DFT results

## Σ7 (321) symmetric tilt boundary about [-111] in CsCl-type NiAl with chlorine in place of aluminum, GB solute coverage = 3.26 atoms nm⁻²
r2SCAN + Landauer transport results
remark: this method missed its lab check on pure metals' clean boundaries; the solute changed the boundary's structure; may not be converged
solute contribution to the specific grain boundary resistance: 0.227 fΩ m²
specific resistance (resistance × area): 0.967 fΩ m²
mean reflection coefficient for electrons: 50.3 %
areal Landauer conductance: 0.5201 ×10¹⁵ S/m²

## bcc Mo bicrystal containing interstitial H at an asymmetric Σ75 boundary, (3 -4 0)∥(2 -11 10), misoriented by 52.2°, site ranked 2 of 210 by stability with a machine-learned interatomic potential (1 = most stable), 0.67 solute atoms/nm²
r2SCAN + Landauer transport results
remark: this method missed its lab check on pure metals' clean boundaries
solute contribution to the specific grain boundary resistance: 0.011 fΩ m²
specific resistance (resistance × area): 0.955 fΩ m²
⟨R⟩ for electrons impinging from the (3 -4 0) grain: 53.3 %
⟨R⟩ for electrons impinging from the (2 -11 10) grain: 52.6 %
areal Landauer conductance: 0.5542 ×10¹⁵ S/m²

## Cu substituting for Al at the (211) twin boundary in θ-CuAl2, GB solute coverage = 2.71 atoms nm⁻²
PBEsol + Landauer transport results
remark: the same calculation in r2SCAN missed its lab check on pure metals' clean boundaries; may include another fault beside the boundary; may not be converged
solute contribution to the specific grain boundary resistance: 0.181 fΩ m²
specific resistance (resistance × area): 1.05 fΩ m²
mean reflection coefficient for electrons: 50.8 %
areal Landauer conductance: 0.4853 ×10¹⁵ S/m²

## bcc W bicrystal containing interstitial O at an asymmetric Σ75 boundary, (3 -4 0)∥(2 -11 10), misoriented by 52.2°, site ranked 15 of 117 by stability with a machine-learned interatomic potential (1 = most stable), 0.66 solute atoms/nm²
LAK + Landauer transport results
remark: the same calculation in r2SCAN missed its lab check on pure metals' clean boundaries
solute contribution to the specific grain boundary resistance: -0.038 fΩ m²
specific resistance (resistance × area): 1.97 fΩ m²
⟨R⟩ for electrons impinging from the (3 -4 0) grain: 58.3 %
⟨R⟩ for electrons impinging from the (2 -11 10) grain: 58.1 %
areal Landauer conductance: 0.2960 ×10¹⁵ S/m²

## Co at the (11-24)[1-100] symmetric tilt boundary in hexagonal close-packed Ru, replacing Ru, 1.55 solute atoms per nm²
LDA + Landauer transport results
remark: the same calculation in r2SCAN missed its lab check on pure metals' clean boundaries; what a magnetic solute adds depends strongly on the functional; the functionals differ on the solute's moment; may not be converged; its magnetic state is unsure
solute contribution to the specific grain boundary resistance: -0.011 fΩ m²
specific resistance (resistance × area): 0.724 fΩ m²
mean reflection coefficient for electrons: 56.0 %
areal Landauer conductance: 0.7744 ×10¹⁵ S/m²

## Al at the Σ11 (332)[1-10] STGB in fcc Cu, replacing Cu, 3.34 solute atoms per nm²
r2SCAN + Landauer transport results
remark: this method missed its lab check on pure metals' clean boundaries; may not be converged
solute contribution to the specific grain boundary resistance: 0.033 fΩ m²
specific resistance (resistance × area): 0.215 fΩ m²
mean reflection coefficient for electrons: 19.4 %
areal Landauer conductance: 0.9042 ×10¹⁵ S/m²

## zinc replacing silicon at a (112)[1-10] symmetrical tilt boundary in C11b MoSi₂, GB solute coverage = 2.44 atoms nm⁻²
LAK + Landauer transport results
remark: the same calculation in r2SCAN missed its lab check on pure metals' clean boundaries; may not be converged; sensitive to the cell, as the crystal has few channels
solute contribution to the specific grain boundary resistance: 38.8 fΩ m²
specific resistance (resistance × area): 55.2 fΩ m²
mean reflection coefficient for electrons: 86.5 %
areal Landauer conductance: 0.01568 ×10¹⁵ S/m²

## F impurity at the fcc Rh Σ9 (221)[1-10] symmetric tilt GB, replacing Rh, 1.15 solute atoms per nm²
PBEsol + Landauer transport results
remark: the same calculation in r2SCAN missed its lab check on pure metals' clean boundaries; may not be converged
solute contribution to the specific grain boundary resistance: 0.029 fΩ m²
specific resistance (resistance × area): 0.436 fΩ m²
mean reflection coefficient for electrons: 49.5 %
areal Landauer conductance: 1.135 ×10¹⁵ S/m²

## Cu substituting for Al at the Σ5 (210)[001] symmetric tilt grain boundary in L12 Al3Sc, 2.68 solute atoms per nm²
PBEsol + Landauer transport results
remark: the same calculation in r2SCAN missed its lab check on pure metals' clean boundaries; may not be converged
solute contribution to the specific grain boundary resistance: 0.62 fΩ m²
specific resistance (resistance × area): 2.10 fΩ m²
mean reflection coefficient for electrons: 54.9 %
areal Landauer conductance: 0.2613 ×10¹⁵ S/m²

## S substituting for Ti at the (101) twin boundary in C54 TiSi2, 2.49 solute atoms per nm², with a the shortest axis and c the longest
LAK + Landauer transport results
remark: the same calculation in r2SCAN missed its lab check on pure metals' clean boundaries; the solute changed the boundary's structure; may not be converged
solute contribution to the specific grain boundary resistance: 0.473 fΩ m²
specific resistance (resistance × area): 1.44 fΩ m²
mean reflection coefficient for electrons: 48.2 %
areal Landauer conductance: 0.3352 ×10¹⁵ S/m²

## Ag substituting for Ru at the Σ3 (112)[1-10] symmetric tilt grain boundary in CsCl-type RuAl, GB solute coverage = 2.29 atoms nm⁻²
PBEsol + Landauer transport results
remark: the same calculation in r2SCAN missed its lab check on pure metals' clean boundaries; the solute hardly binds there; the solute's site lies off the boundary plane; may not be converged
solute contribution to the specific grain boundary resistance: 0.143 fΩ m²
specific resistance (resistance × area): 0.765 fΩ m²
mean reflection coefficient for electrons: 51.1 %
areal Landauer conductance: 0.6683 ×10¹⁵ S/m²

## Ti-doped Σ5 (310)[001] symmetric tilt grain boundary in fcc Ir, replacing Ir, 4.28 solute atoms per nm²
LAK + Landauer transport results
remark: the same calculation in r2SCAN missed its lab check on pure metals' clean boundaries; may not be converged
solute contribution to the specific grain boundary resistance: 0.182 fΩ m²
specific resistance (resistance × area): 1.00 fΩ m²
mean reflection coefficient for electrons: 66.9 %
areal Landauer conductance: 0.6677 ×10¹⁵ S/m²